Simulation summary

Formula; Symmetry; System; Method; Remark; Overall reaction energy per atom removed [eV]
fivefold site of GaF3(01-12); -; reaction Ga* + 3 F* + 3 HI(g) → Ga vacancy + GaI3(g) + 3 HF(g) at a top Ga atom (originally bonded to 5 F), 2.01 nm^2 surface supercell; r2SCAN+rVV10; this method missed its lab check on which materials etch; 3.03
periodic bulk crystal of ZnCl2; Pna21; etch reaction ZnCl2(s) + C2H6(g) → ZnCl(C2H5)(g) + HCl(g); r2SCAN+rVV10; -; 3.08
a-HfO2 with an areal fluorine density of 6.7×10¹⁴ cm⁻²; -; reaction Hf* + 4 F* + 2 HBr(g) → Hf vacancy + HfF2Br2(g) + 2 HF(g) at a top Hf atom (originally bonded to 5 F and 1 O), 1.19 nm^2 surface supercell; HSE06-D3(BJ)//r2SCAN+rVV10; "r2SCAN+rVV10 missed its lab check on which materials etch; one patch of a glass that a learned potential made; the surface is metastable, as it has a lower form"; 4.20
fluorinated monoclinic ZrO2(-111) surface at a F coverage of 18.0 nm⁻²; -; reaction Zr* + 4 F* + 3 SiBr4(g) → Zr vacancy + ZrFBr3(g) + 3 SiFBr3(g) at a top Zr atom (originally bonded to already come out onto the surface, 6.4 Å from its site, and has 6 F), reconstructed surface, 1.33 nm² cell; rev-vdW-DF2//r2SCAN+rVV10; "r2SCAN+rVV10 missed its lab check on which materials etch; the surface has many rebuilt forms, and lower ones may exist; the surface is metastable, as it has a lower form"; 1.23
(100) HfF4 with one additional HfF4 unit; -; reaction Hf* + 4 F* + Zn(C2H5)2(g) → HfF3(C2H5)(g) + ZnF(C2H5)(g) at the added Hf atom (originally bonded to 6 F), 1.52 nm^2 surface supercell; HSE06-D3(BJ)//r2SCAN+rVV10; r2SCAN+rVV10 missed its lab check on which materials etch; 2.71
defective α-AlF3(01-12) surface with one AlF3 added as an ad-unit; -; reaction Al* + 3 F* + 2 C2H6(g) → AlF(C2H5)2(g) + 2 HF(g) at the added Al atom (originally bonded to 5 F), 1.92 nm^2 surface supercell; rev-vdW-DF2//r2SCAN+rVV10; r2SCAN+rVV10 missed its lab check on which materials etch; 6.66
β-ZrF4(100) with one added ZrF4 unit; -; reaction Zr* + 4 F* + 3 Zn(C2H5)2(g) → ZrF(C2H5)3(g) + 3 ZnF(C2H5)(g) at the added Zr atom (originally bonded to 6 F), 1.54 nm² cell; ωB97M-V//r2SCAN+rVV10; r2SCAN+rVV10 missed its lab check on which materials etch; 5.78
HfF4 (100); -; reaction Hf* + 4 F* + 3 HNMe2(g) → Hf vacancy + HfF(NMe2)3(g) + 3 HF(g) at a top Hf atom (originally bonded to 6 F), 1.52 nm^2 surface supercell; RPBE//r2SCAN+rVV10; r2SCAN+rVV10 missed its lab check on which materials etch; 4.56
CaF2 (111); -; reaction Ca* + 2 F* + CH4(g) → Ca vacancy + CaF(CH3)(g) + HF(g) at a top Ca atom (originally bonded to 7 F), 1.52 nm^2 surface supercell; RPBE//r2SCAN+rVV10; r2SCAN+rVV10 missed its lab check on which materials etch; 7.40
fluorinated α-Al2O3(0001), with 10.2 F per nm²; -; reaction Al* + 3 F* + 3 SiBr4(g) → Al vacancy + AlBr3(g) + 3 SiFBr3(g) at a top Al atom (originally bonded to 3 F and 3 O), in a rebuilt form of the surface, 1.37 nm² cell; HSE06-D3(BJ)//r2SCAN+rVV10; "r2SCAN+rVV10 missed its lab check on which materials etch; the starting site has a lower form; the surface has many rebuilt forms, and lower ones may exist"; 3.71
ZnF2 (110); -; reaction Zn* + 2 F* + CH3OH(g) → Zn vacancy + ZnF(OCH3)(g) + HF(g) at a top Zn atom (originally bonded to 5 F), 1.65 nm^2 surface supercell; RPBE//r2SCAN+rVV10; r2SCAN+rVV10 missed its lab check on which materials etch; 2.21
CuCl (110); -; reaction Cu* + Cl* + NH3(g) → Cu vacancy + Cu(NH2)(g) + HCl(g) at a top Cu atom (originally bonded to 3 Cl), 1.60 nm^2 surface supercell; rev-vdW-DF2//r2SCAN+rVV10; "r2SCAN+rVV10 missed its lab check on which materials etch; the whole slab distorted, so it may not be the real surface"; 3.89